Calculated properties

1. a-Si$_{3}$N$_{4}$ surface bearing 4.3 NH$_{2}$ groups and 4.3 NH groups per nm², reaction [C2H2N3]* + Hf(NMe2)4 → NMe2* + [C2H2N3]Hf(NMe2)3 (Hf(NMe2)4 = tetrakis(dimethylamido)hafnium) at a full inhibitor layer of 1,2,4-triazole (bound by triazole + NH2* → C2H2N3* + NH3; 3.4 per nm²), less one molecule per cell,, 1.16 nm² cell, gas at 10 Pa: transition-state theory on r²SCAN+rVV10 (remark: not checked against measurements; its edge-sharing tetrahedra may be unusually reactive; one patch of a glass that a learned potential made; the slab has a lower form; with estimated vibrations) log10 of the forward prefactor in s⁻¹ at 250 °C, with the adsorbed state as the initial state 13.1, base-10 logarithm of the unimolecular rate constant from the adsorbed state in s⁻¹ at 250 °C -6.3
2. bare W(110) surface, reaction Hacac → acac* + H* (by O-H scission; Hacac = acetylacetone (enol)), 1.13 nm² cell, gas at 10 Pa: transition-state theory on r²SCAN+rVV10 (remark: this method missed its lab check on sticking probabilities; with estimated vibrations) log10 of the forward prefactor in s⁻¹ at 250 °C, with the adsorbed state as the initial state 13.2, base-10 logarithm of the unimolecular rate constant from the adsorbed state in s⁻¹ at 250 °C 4.5
3. bare Ru(0001), reaction CoCp(CO)2 → Co(C5H5)(CO)* + CO* (CoCp(CO)2 = dicarbonyl(cyclopentadienyl)cobalt) at a full inhibitor layer of (dimethylamino)trimethylsilane (bound by SiMe3(NMe2) → SiC5H14N* + ½ H2; 1.9 per nm²), 1.57 nm² cell, gas at 10 Pa: transition-state theory on r²SCAN+rVV10 (remark: not checked against measurements; from a constrained structure, not a true saddle; the inhibitors move aside, over an unknown barrier; the top may be a constrained point on the way into the layer; with estimated vibrations) log10 of the forward prefactor in s⁻¹ at 250 °C, with the adsorbed state as the initial state 12.0, base-10 logarithm of the unimolecular rate constant from the adsorbed state in s⁻¹ at 250 °C 5.1
4. bare Mo(110) surface, reaction Hf(NMe2)4 → Hf(NMe2)3* + NMe2* (Hf(NMe2)4 = tetrakis(dimethylamido)hafnium) at a full inhibitor layer of butanal (bound by butanal → C4H7O* + ½ H2; 5.9 per nm²), less one molecule per cell,, 1.54 nm² cell, gas at 10 Pa: transition-state theory on r²SCAN+rVV10 (remark: not checked against measurements; from a constrained structure, not a true saddle; with estimated vibrations) log10 of the forward prefactor in s⁻¹ at 250 °C, with the adsorbed state as the initial state 9.0, base-10 logarithm of the unimolecular rate constant from the adsorbed state in s⁻¹ at 250 °C -36.3
5. amorphous TiO2 with 4.1 OH per nm², reaction O-H* + MoO2Cl2 → O-MoO2Cl* + HCl at a full inhibitor layer of acetylacetone (enol) (bound by Hacac + OH* → C5H7O2* + H2O; 2.0 per nm²), 1.46 nm² cell, gas at 10 Pa: transition-state theory on r²SCAN+rVV10 (remark: not checked against measurements; from a constrained structure, not a true saddle; one patch of a glass that a learned potential made; the products lie above the transition state; with estimated vibrations) log10 of the forward prefactor in s⁻¹ at 400 °C, with the adsorbed state as the initial state 13.2
6. TiN(111), with a full layer of O in the places of the next N, and H on one O in three, reaction RuCp2 → C10H9Ru* + H* (by C-H scission; RuCp2 = bis(cyclopentadienyl)ruthenium), 0.93 nm² cell, gas at 10 Pa: transition-state theory on r²SCAN+rVV10 (remark: this method missed its lab check on sticking probabilities; a structure isn't fully relaxed; with estimated vibrations) log10 of the forward prefactor in s⁻¹ at 250 °C, with the adsorbed state as the initial state 13.0, base-10 logarithm of the unimolecular rate constant from the adsorbed state in s⁻¹ at 250 °C -21.6
7. amorphous Al2O3 with 7.2 OH per nm², reaction O-H* + MoCl5 → O-MoCl4* + HCl at a full inhibitor layer of pivalic acid (bound by tBuCOOH + OH* → C5H9O2* + H2O; 3.6 per nm²), less one molecule per cell,, 1.11 nm² cell, gas at 10 Pa: transition-state theory on r²SCAN+rVV10 (remark: not checked against measurements; from a constrained structure, not a true saddle; one patch of a glass that a learned potential made; the slab has a lower form; the true top may be higher; with estimated vibrations) log10 of the forward prefactor in s⁻¹ at 400 °C, with the adsorbed state as the initial state 10.3, base-10 logarithm of the unimolecular rate constant from the adsorbed state in s⁻¹ at 400 °C 2.8
8. bare Cu(111) surface, reaction HfI4 → HfI3* + I* at a full inhibitor layer of acetylacetone (enol) (bound by Hacac → C5H7O2* + ½ H2; 2.7 per nm²), 1.48 nm² cell, gas at 10 Pa: transition-state theory on r²SCAN+rVV10 (remark: not checked against measurements; from a constrained structure, not a true saddle; the inhibitors move aside, over an unknown barrier; the rate leaves out the wait in a deeper state, so may be far too fast; the top may be a constrained point on the way into the layer; with estimated vibrations) log10 of the forward prefactor in s⁻¹ at 250 °C, with the adsorbed state as the initial state 12.1, base-10 logarithm of the unimolecular rate constant from the adsorbed state in s⁻¹ at 250 °C 10.0
9. amorphous HfO2 with 6.7 OH per nm², reaction [C2H5O]* + HfCp(NMe2)3 → NMe2* + [C2H5O]Hf(C5H5)(NMe2)2 (HfCp(NMe2)3 = (cyclopentadienyl)tris(dimethylamido)hafnium) at a full inhibitor layer of ethanol (bound by EtOH + OH* → C2H5O* + H2O; 5.9 per nm²), 1.19 nm² cell, gas at 10 Pa: transition-state theory on r²SCAN+rVV10 (remark: not checked against measurements; a higher saddle may lie on the way; from a constrained structure, not a true saddle; one patch of a glass that a learned potential made; the constraint may raise the top; with estimated vibrations) log10 of the forward prefactor in s⁻¹ at 250 °C, with the adsorbed state as the initial state 8.1, base-10 logarithm of the unimolecular rate constant from the adsorbed state in s⁻¹ at 250 °C -22.5
10. amorphous SiO$_{2}$ with 4.1 OH/nm², reaction Ru(tmm)(CO)3 → Ru(tmm)(CO)2* + CO (Ru(tmm)(CO)3 = tricarbonyl(trimethylenemethane)ruthenium) at a full inhibitor layer of trimethoxy(phenyl)silane (bound by SiPh(OMe)3 + H* → SiC8H11O2* + CH4O; 2.1 per nm²), 1.45 nm² cell, gas at 10 Pa: transition-state theory on r²SCAN+rVV10 (remark: not checked against measurements; one patch of a glass that a learned potential made; the slab has a lower form; with estimated vibrations) log10 of the forward prefactor in s⁻¹ at 250 °C, with the adsorbed state as the initial state 11.9, base-10 logarithm of the unimolecular rate constant from the adsorbed state in s⁻¹ at 250 °C -11.1
11. wurtzite CoO(0001) with 5.7 bridging OH per nm² (a model of cobalt's native oxide), reaction [C2H3O2]* + MoCl5 → Cl* + [C2H3O2]MoCl4* at a full inhibitor layer of acetic acid (bound by AcOH + OH* → C2H3O2* + H2O; 5.7 per nm²), less one molecule per cell,, 1.40 nm² cell, gas at 10 Pa: transition-state theory on r²SCAN+rVV10 (remark: not checked against measurements; from a constrained structure, not a true saddle; its electronic state is in doubt; with estimated vibrations) log10 of the forward prefactor in s⁻¹ at 400 °C, with the adsorbed state as the initial state 13.2, base-10 logarithm of the unimolecular rate constant from the adsorbed state in s⁻¹ at 400 °C 9.6
12. hydroxylated monoclinic ZrO2(-111), with 4.5 bridging OH per nm², reaction SiMe3(NMe2) → SiMe3* + NMe2* (SiMe3(NMe2) = (dimethylamino)trimethylsilane), 1.33 nm² cell, gas at 10 Pa: transition-state theory on r²SCAN+rVV10 (remark: this method missed its lab check on sticking probabilities; includes a rearrangement of the surface; the saddle may be that of another motion; with estimated vibrations) log10 of the forward prefactor in s⁻¹ at 250 °C, with the adsorbed state as the initial state 12.2, base-10 logarithm of the unimolecular rate constant from the adsorbed state in s⁻¹ at 250 °C -0.4
13. Si(100)-(2×1):H with one H per dimer atom, reaction SiHCl3 → SiHCl2* + Cl* (opening one of the surface's Si-Si bonds), 1.18 nm² cell, gas at 10 Pa: transition-state theory on r²SCAN+rVV10 (remark: this method missed its lab check on sticking probabilities; a lower path may exist; with estimated vibrations) log10 of the forward prefactor in s⁻¹ at 250 °C, with the adsorbed state as the initial state 12.4, base-10 logarithm of the unimolecular rate constant from the adsorbed state in s⁻¹ at 250 °C -11.2